Simulation summary

compound & system & functional & remark & result \\
\hline
a-GaZnO (Ga:Zn = 5:1) & Ga atom (bonded to 5 O at 1.81 to 2.11 Å), defect-free, quenched sample 8 & r²SCAN & such values missed their lab check; a learned potential made the glass & quadrupole coupling C_Q of ⁷¹Ga -20.1 MHz; field-gradient asymmetry η 0.64 \\
amorphous In-Ga oxide (In:Ga = 1:5) & Ga atom (bonded to 4 O; 3.19 Å from the defect) at an O vacancy (charge +2; the missing O was bonded to 4 Ga; nearest metals Ga at 2.1 Å, Ga at 2.3 Å, Ga at 2.4 Å, Ga at 2.7 Å and Ga at 3.1 Å) & r²SCAN & such values missed their lab check; a learned potential made the glass; includes a lasting rearrangement of the glass; the sign means little, as η is near 1 & quadrupole coupling C_Q of ⁷¹Ga 20.5 MHz; field-gradient asymmetry η 0.96 \\
a-GaZnO (Ga:Zn = 1:1) & Ga atom (bonded to 4 O; 3.35 Å from the defect) at an O vacancy (charge +2; the missing O was bonded to 1 Ga and 3 Zn; nearest metals Ga at 2.2 Å, Zn at 2.7 Å, Zn at 2.8 Å, Zn at 2.8 Å and Zn at 3.1 Å) & r²SCAN & such values missed their lab check; a learned potential made the glass; includes a lasting rearrangement of the glass & quadrupole coupling C_Q of ⁷¹Ga 9.8 MHz; field-gradient asymmetry η 0.74 \\
amorphous In-Ga oxide (In:Ga = 1:2) & Ga atom (bonded to 5 O; 2.42 Å from the defect) at an O vacancy (charge +2; the missing O was bonded to 1 In and 2 Ga; nearest metals Ga at 2.1 Å, Ga at 2.4 Å, Ga at 2.8 Å, In at 3.2 Å and Ga at 3.4 Å) & LAK on r2SCAN geometries & such values missed their lab check; a learned potential made the glass; includes a lasting rearrangement of the glass & quadrupole coupling C_Q of ⁷¹Ga -18.7 MHz \\